DFT results

Formula	Theory	Remark	Distance from the Nb atom to its nearest neighbour, B (charge 0) [Å]	Bader charge of the Nb atom (charge 0) [e]	Net spin moment (charge -1) [μB]	Distance from the Nb atom to its nearest neighbour, B (charge -1) [Å]	Bader charge of the Nb atom (charge -1) [e]
N-site Nb substitutional in a freestanding hexagonal BN sheet	HSE06 hybrid DFT	the same atoms are lower as another defect; such sites, shapes and spins missed their lab check	2.19	0.60	1	2.18	0.35